B2CdO6Sr2 [#12]
functional: DFT-r2SCAN
mean atomic volume: 12.4 A^3/atom

Fe5IrPt2 [I4/mmm], 193Ir Mössbauer spectrum
functional: DFT-r2SCAN
Ir isomer shift relative to Ir metal: 0.22 mm/s

VRu5Ga4 [P4/mmm]
functional: DFT-r2SCAN
λ_dip (reflectance): 600 nm
reflectivity at the dip: 49 %

Ce2N6ReTi [#14]
functional: DFT-r2SCAN
intraband plasma frequency: 2.57 eV
RMS Fermi velocity: 2.84 ×10⁵ m/s
ρ_0λ product: 22.7 ×10⁻¹⁶ Ω m²
lowest plasma frequency ω_p: 2.30 eV
maximum Drude plasma frequency: 2.79 eV
ρλ along the most favorable axis: 20.4 ×10⁻¹⁶ Ω m²